Calculated properties

* BaNiSb (space group P2_13, no. 198): MACE-MPA-0 (machine-learned potential) cell volume per atom 27.9 Å3/atom
* AgBiF4 (space group P4/mmm, no. 123): CAM-B3LYP cell volume per atom 15.4 Å3/atom